First-principles data

1. Sc5 Zr3 [Amm2]: DFT-r2SCAN (remark: the magnetic order is undecided) maximum magnetic moment on an individual atom 0.19 Bohr magnetons, magnetic polarization J 0.10 T, magnitude of the spin polarization at the Fermi level 16 %, FM stabilisation energy against the most favourable competing order 1 meV per magnetic atom
2. B1 Ca1 Co4 [P6/mmm]: DFT-r2SCAN maximum magnetic moment on an individual atom 2.09 Bohr magnetons, magnetic polarization J 0.00 T, magnitude of the spin polarization at the Fermi level 0.00 %, FM stabilisation energy against the most favourable competing order -18 meV per magnetic atom
3. La12PuIr5O36 [P-1]: DFT-r2SCAN maximum magnetic moment on an individual atom 1.13 Bohr magnetons, magnetic polarization J 0.04 T, FM stabilisation energy against the most favourable competing order -12 meV per magnetic atom
4. TlGeTa2Te2 [P63/mmc]: r2SCAN+rVV10 (remark: the magnetic order is undecided) maximum magnetic moment on an individual atom 0.26 Bohr magnetons, magnetic polarization J 0.00 T, magnitude of the spin polarization at the Fermi level 0.00 %, FM stabilisation energy against the most favourable competing order -2.2 meV per magnetic atom
5. Fe7 Mn2 Si3 [P-1]: DFT-r2SCAN maximum magnetic moment on an individual atom 2.75 Bohr magnetons, magnetic polarization J 1.87 T, magnitude of the spin polarization at the Fermi level 6 %, FM stabilisation energy against the most favourable competing order 13 meV per magnetic atom
6. K3 N8 Ta4 [P-4]: DFT-r2SCAN (remark: the magnetic order is undecided) maximum magnetic moment on an individual atom 0.12 Bohr magnetons, magnetic polarization J 0.04 T, magnitude of the spin polarization at the Fermi level 96 %
7. Cr1 Na1 O12 V4 [C2/c]: r2SCAN+U (remark: the magnetic order is undecided) maximum magnetic moment on an individual atom 2.36 Bohr magnetons, magnetic polarization J 0.17 T, FM stabilisation energy against the most favourable competing order 0.0 meV per magnetic atom
8. Co4 Fe1 Mn3 [P4/mmm]: DFT-r2SCAN maximum magnetic moment on an individual atom 3.13 Bohr magnetons, magnetic polarization J 2.17 T, magnitude of the spin polarization at the Fermi level 79 %, FM stabilisation energy against the most favourable competing order 86 meV per magnetic atom
9. Ba4 Mn5 O18 Rb2 Te1 [R-3m]: r2SCAN+U (remark: the magnetic order is undecided) maximum magnetic moment on an individual atom 2.60 Bohr magnetons, magnetic polarization J 0.09 T, FM stabilisation energy against the most favourable competing order -70 meV per magnetic atom
10. F16 K1 Mo1 O16 P8 Tl6 [C2/m]: r2SCAN+rVV10 (remark: the magnetic order is undecided) maximum magnetic moment on an individual atom 3.25 Bohr magnetons, magnetic polarization J 0.08 T, FM stabilisation energy against the most favourable competing order 0.0 meV per magnetic atom
11. Fe1 O3 Rb1 [Pnma]: r2SCAN+U maximum magnetic moment on an individual atom 2.21 Bohr magnetons, magnetic polarization J 0.00 T, FM stabilisation energy against the most favourable competing order -45 meV per magnetic atom
12. LaCu3Ni4O12 [Im-3]: DFT-r2SCAN maximum magnetic moment on an individual atom 0.93 Bohr magnetons, magnetic polarization J 0.25 T, magnitude of the spin polarization at the Fermi level 100 %, FM stabilisation energy against the most favourable competing order 19 meV per magnetic atom